Computed values

With DFT (r2SCAN), we obtain for Ba3Sb2O8 (R-3m, No. 166) a calculated E_g (direct) of 3.63 eV and a calculated band gap with SOC of 3.62 eV.

Calculations on KIn2I3 (I4/mmm, No. 139) with hybrid DFT (HSE06) yield a calculated E_g (direct) of 2.10 eV, a calculated band gap with SOC of 2.01 eV and a calculated minimum vertical band gap in the presence of SOC of 2.03 eV.